| Crystal | Space group | System | Functional | Remark | Result |
|---|---|---|---|---|---|
| alpha-Al2O3 | R-3c | interstitial O, charge -1, spin 1/2, about C2 symmetry, nucleus: Al with 6 O at 1.82 to 2.02 Å, 3.95 Å from the atom with the most spin, mean of 2 alike | hybrid DFT (HSE06) | this charge is never the stable one; the isotropic part lacks core polarization | ²⁷Al isotropic hyperfine coupling constant 8.55 MHz; b(²⁷Al) = (A_∥ − A_iso)/2 1.02 MHz |
| TiN(111), with a full layer of O in the places of the next N, and H on one O in three | - | C atom (in C5H9N2, which has no bond to the surface; bonded to H, C and N; one of 2 alike) of reacted 1,3-dimethylimidazol-2-ylidene (turned into C5H9N2 (with H from the slab, with no bond to the surface)), coverage 1.08 per nm² | r2SCAN ΔSCF on r2SCAN+rVV10 geometries | its lab check passed, but had no case like this; an idealized termination; other products may be lower; the hole is probably overscreened in this small cell; a charge-transfer final state, so the main line may lie higher | E_B(C 1s) (E_F = 0, calibrated to one experimental line) 286.63 eV |
| aqueous cleavage of the Ti-N bond of Ti(NH2)3-NHTi(NH2)3 (a cluster model of a nitrogen-rich nitride of Ti) by H3PO4 | - | 3 further explicit waters, etchant at 1 mol/L, a path on which the metal first binds the new group | LC-ωPBE-D3(BJ)/SMD//B3LYP-D4 | this method missed its lab check; rough, as its top isn't a saddle; the metal has fewer neighbors than in many solids, so may react far more easily than its film; the metal may hold too few waters; ωB97M-V's barriers on metals are below measured ones; forms with a further bridge, which can be much lower, were left out | effective activation Gibbs energy at 25 °C (maximum rise above the lowest preceding minimum, reactants included) 54.3 kJ/mol; log10 of the Eyring rate constant per bond (s⁻¹) at 25 °C and 1 M etchant 3.3 |
| non-crystalline In–Ga–Zn oxide with [In]:[Ga]:[Zn] = 1:3:2 | - | Zn atom (bonded to 4 O at 1.89 to 2.01 Å), defect-free, quenched sample 1 | r2SCAN with semicore states | such values missed their lab check; a learned potential made the glass; the sign means little, as η is near 1 | QCC C_Q for Zn-67 17.6 MHz |